DFT results

Crystal; System; Functional; Remark; Electron affinity from the bulk CBM, averaged over both surfaces [eV]
substrate-free HfO₂ film 6 cation layers thick, cut parallel to the (100) plane of the antipolar Pbca crystal; reference cell for hkl: 10.0 × 5.2 × 5.0 Å, adsorbate loading per face: 2 H₂O per 26 Å²; r2SCAN+rVV10; "not checked against measurements; sensitive to the arrangement of H; the k-mesh can miss a band edge"; 2.46